First-principles data

With r2SCAN, we obtain for Y2ScMg in P4/mmm a magnetisation of 0.12 T and a spin polarisation at Fermi level of 24 %.

With r²SCAN+U shifted to the HSE06 gap, we obtain for NiTiF₆ in R3̄ a refractive index at long wavelengths of 1.61, an electronic permittivity of 2.61, a refractive index at 589 nm of 1.64, a birefringence at long wavelengths of 0.009, a birefringence at 589 nm of 0.010 and a Abbe number of 35.

With HSE06, we obtain for K₄Nb₂S₁₁ in Pca2₁ a computed band gap of 2.28 eV.

With r2SCAN, we obtain for YSc2Se3 in Immm a formation energy of -1.86 eV per atom.

With r²SCAN+rVV10, we obtain for LaYGeSe in R3m an elastic constant (C11) of 115 GPa, an elastic constant (C12) of 38.6 GPa, an elastic constant (C13) of 46.6 GPa, an elastic constant (C33) of 108 GPa, an elastic constant (C44) of 55.5 GPa and an elastic constant (C14) of 17.3 GPa.

Calculations on C₂₄H₁₂F₈I₂N₆O₂ in P1̄ with HSE06 yield a computed least direct gap of 2.73 eV, a computed band gap with spin-orbit coupling of 2.70 eV and a computed least direct gap with spin-orbit coupling of 2.70 eV.

With r2SCAN, we obtain for FeNi₃ in R3̄m a width of hyperbolic range of 0.00 eV and a mean interband ε2 from 800 to 2500 nm of 33.

With r2SCAN, we obtain for V2Ru5As in Pbam an elastic constant (C44) of 179 GPa, an elastic constant (C55) of 179 GPa and an elastic constant (C66) of 102 GPa.

Calculations on Ba₈Pd₂In₃ in C2/m with r2SCAN yield a magnetisation of 0.018 T and a spin polarisation at Fermi level of -5 %.

With r2SCAN, we obtain for CaIr₂In₉ in P6/mmm a permittivity at 633 nm (ε1) of -2.6 and a permittivity at 633 nm (ε2) of 35.

With r2SCAN, we obtain for cuprite Cu₂O a mean Bader basin volume (Cu) of 13.9 Å³ and a mean Bader basin volume (O) of 10.5 Å³.

With r²SCAN+rVV10, we obtain for In₂SnS in I4̄2d a states at Fermi level with spin-orbit coupling of 0.00 per eV per atom.